Simulation summary

Within DFT (PBEsol), AgRuRh2Co2 (space group Pmm2, #25) ((1,1) superlattice) is found to have an average distance between Ag and its 12 nearest neighbours of 2.726 angstrom. FeNiZn4CdAg (space group Pmm2, #25) ((2,2) superlattice) was studied in DFT (PBEsol), where its average distance between Ag and its 12 nearest neighbours equals 2.686 angstrom.